Computed values

Task: estimate the r²SCAN+rVV10 result for Ru/Ag(111) (single adatom, B step, triangular microfacet) (remark: this method missed its lab check on metal adatoms; the adatom is metastable, as it's lower once it enters or rearranges the surface).
Answer: adsorption energy of the adatom attached to the step from the lower terrace, free-atom reference (negative = bound) -3.587 eV